Calculated properties

## Fe$_{2}$CuAuO$_{4}$ (No. 187), +2.4% biaxial strain parallel to (0001)
LDA results
electronic DOS in a window of about ±0.2 eV centered on the Fermi energy: 1.183 states/eV per atom
spin polarisation in the vicinity of the Fermi level: -28.29 %
maximum local spin moment: 3.421 μ_B

## AuCuNi$_{5}$Ir (No. 71)
PBEsol results
calculated band gap: 0.00 eV

## Ti$_{5}$Se$_{3}$S (No. 8)
SCAN results
remark: doubtful: it includes the strain energy of another functional's geometry
formation energy per atom: -1.22 eV/atom

## Zn$_{2}$MnMgN (No. 123)
OFR2 results
remark: not the ground state; doubtful: it includes the strain energy of another functional's geometry
formation energy per atom: 0.12 eV/atom

## scheelite-type BaWO4 (I41/a), -1.5% biaxial strain in the (001) plane
PET-OMat-S (machine-learned potential) results
strain energy: 2.569 meV per atom
mean in-plane stress (negative in compression): -1.585 GPa

## Ag8CuSn3 (P3m1)
HSE06 results
remark: doubtful
electronic DOS in a window of about ±0.4 eV centered on the Fermi energy: 0.244 states/eV per atom

## TiCdCu2Te4 (No. 121)
N12 results
harmonic mean of the directional hole effective masses: 1.036 m_0

## RhLaCd$_{2}$ (No. 63), uniaxially strained by +2% along [010]
r2SCAN results
electronic DOS in a window of about ±0.2 eV centered on the Fermi energy: 0.531 states/eV per atom
strain energy: 2.769 meV per atom
longitudinal stress in uniaxial tension (+) or compression (−): 2.060 GPa

## HfZrTi6N8 (Fmmm), +1.5% shear strain between [100] and [010]
PBEsol results
calculated band gap: 0.00 eV

## C$_{4}$H$_{9}$N$_{7}$ (No. 11)
HSE06+D3(BJ) results
remark: doubtful
harmonic mean of the directional hole effective masses: 7.391 m_0

## Al$_{2}$In$_{4}$Y$_{3}$ (No. 12)
PET-OMat-S (machine-learned potential) results
mean atomic volume: 24.0 Å³/atom

## RhMn$_{4}$Ta$_{5}$ (No. 123)
PBEsol results
mean atomic volume: 14.2 Å³/atom